Calculated properties

Calculations on a struck N lattice atom in aluminium nitride (space group P6$_3$mc) (B4 (wurtzite) structure, knock-on atom with 4 bonds to Al, 192-atom box at 0 K, knock-on direction [0.19 0.81 -1 0.17], 14° from aiming at a first neighbour, Al atom at forward distance 1.8 Å and lateral offset 0.4 Å, one simulation with 61.6 eV initial kinetic energy) with r2SCAN molecular dynamics yield a number of vacant Al sites left of 0.00, a number of vacant N sites left of 1, a number of atoms left out of place (interstitial, shifted or on another element's site) of 2, a number of atoms that took a like atom's site of 0.00 and a final distance of the struck atom from its site of 3.8 Å.